Computed values

polar Pca2₁ phase of ZrO2 with 3.12 cat.% Ba and compensating vacancies on 1.56% of O sites, (111) film at +2% biaxial strain, one quasi-random Zr31BaO63 cell, lowest unconstrained path found for polarization reversal in 32 formula units
functional: r2SCAN meta-GGA
remark: not checked against measurements
switching barrier Eb: 33.2 meV per formula unit

polar Pca2₁ phase of ZrO2 with 6.25 cat.% Sc and compensating vacancies on 1.56% of O sites, (111) film at +1% biaxial strain, one quasi-random Zr30Sc2O63 cell, uniform polarization reversal with the polar and spacer layers swapping roles
functional: GGA-PBEsol
remark: not checked against measurements
switching barrier Eb: 28.9 meV per formula unit
energy difference between the reversed and initial states at fixed dopant positions: 10.0 meV per formula unit
Ps along c (ΔP/2): 47.3 μC cm⁻²

wurtzite AlN with B on 4.17% of the cation sites, (0001) film at -3% biaxial strain, one quasi-random Al46B2N48 cell, lowest unconstrained path found for polarization reversal in 48 formula units
functional: GGA-PBEsol
remark: not checked against measurements
switching barrier Eb: 96.1 meV per formula unit

polar orthorhombic (Pca21) Hf0.5Zr0.5O2 with Al on 12.5% of the cation sites and Nb on 12.5% of the cation sites, stress-free, one quasi-random Hf12Zr12Al4Nb4O64 cell, uniform polarization reversal with the polar and spacer layers swapping roles
functional: HSE06 on r²SCAN+rVV10 geometries
remark: not checked against measurements; may be too low, as this method's own top may lie elsewhere
switching barrier Eb: 0.3 meV per formula unit

polar Pca2₁ phase of HfO2 with 6.25 cat.% La and compensating vacancies on 1.56% of O sites, stress-free, one quasi-random Hf30La2O63 cell, uniform polarization reversal with the polar and spacer layers swapping roles
functional: r2SCAN meta-GGA
remark: not checked against measurements; another path to the same state is lower
switching barrier Eb: 59.6 meV per formula unit

polar Pca2₁ phase of ZrO2 with 3.12 cat.% Mg and compensating vacancies on 1.56% of O sites, (001) film at -1% biaxial strain, one quasi-random Zr31MgO63 cell, uniform polarization reversal with the polar and spacer layers swapping roles
functional: GGA-PBEsol
remark: not checked against measurements
switching barrier Eb: 42.5 meV per formula unit
energy difference between the reversed and initial states at fixed dopant positions: 22.0 meV per formula unit
Ps along c (ΔP/2): 53.2 μC cm⁻²

ZrO2:(Sc,Ta) in the polar Pca2₁ phase, on 12.5% and 12.5% of cation sites respectively, stress-free, one quasi-random Zr24Sc4Ta4O64 cell, uniform polarization reversal with the polar and spacer layers swapping roles
functional: r2SCAN meta-GGA
remark: not checked against measurements; another path to the same state is lower
switching barrier Eb: 53.3 meV per formula unit

wurtzite AlN with 4.17% Er on the cation sublattice, stress-free, one quasi-random Al46Er2N48 cell, uniform polarization reversal through the layered hexagonal structure
functional: DFT-LDA
remark: not checked against measurements
switching barrier Eb: 187.6 meV per formula unit
energy difference between the reversed and initial states at fixed dopant positions: 0.0 meV per formula unit
Ps along c (ΔP/2): 132.7 μC cm⁻²